At the DFT-PBEsol level, Zr₄Ni (I4/m, tetragonal) shows an electronic density of states near the Fermi level (within about 0.4 eV) of 1.251 states/eV per atom.

At the MS1 level, Ag₂SnAsSe₂S₂ (P1, triclinic) (2 + 2 superlattice) (remark: doubtful: the cells may differ in a second way, such as a distortion that only some of them made, so their differences needn't come from the stated change) shows an electronic density of states near the Fermi level (within about 0.4 eV) of 0.335 states/eV per atom.

According to DFT (LDA), Ta₂Zr₂In₂AlGa (P4mm, tetragonal) (1 + 1 superlattice) has an electronic density of states near the Fermi level (within about 0.4 eV) of 0.525 states/eV per atom.

At the hybrid DFT (HSE06) level, TiPt4 (R-3m) shows an electronic density of states near the Fermi level (within about 0.4 eV) of 0.719 states/eV per atom.